HSE06 gives PtAs2O2 (R-3m, No. 166) (pressurized to 3 GPa) a calculated band gap of 0.00 eV.
MS2 predicts that ZnSnPb2S4 (Pm, No. 6) has a calculated band gap of 1.22 eV.
HSE06 gives SnAlLu (P-6m2, No. 187) a calculated band gap of 0.00 eV.
TASK predicts that BaAu2SiSe2Te2 (C2) has a calculated band gap of 1.95 eV.
HSE06 gives Mo2TiSi2C5 (R3m, No. 160) ((0001) in-plane biaxial strain of -2%) a calculated band gap of 0.00 eV.
rMS-RPBEl gives HfIn2CdO6 (R3, No. 146) a calculated band gap of 1.98 eV.
PBEsol gives AgCu5 (R32) (on the lattice of RhCu5) a calculated band gap of 0.00 eV.
HSE06 gives Sr2SiO4 (P21/m, No. 11) a calculated band gap of 6.15 eV.